DFT results

compound & symmetry & theory & ħω_p [eV] & square root of the mean-square Fermi velocity [×10⁵ m/s] & ρ·λ [×10⁻¹⁶ Ω m²] & minimum plasma frequency [eV] & maximum plasma frequency [eV] & ρλ product along the best axis [×10⁻¹⁶ Ω m²] \\
\hline
monoclinic ZnAu$_6$Sr$_2$Ge & C2/m, monoclinic & r2SCAN meta-GGA & 3.90 & 6.64 & 22.8 & 3.10 & 4.64 & 17.1 \\